First-principles data

TiMoRu6 (space group P4/mmm) by PET-OMAD-S (machine-learned potential) => bulk modulus 272 GPa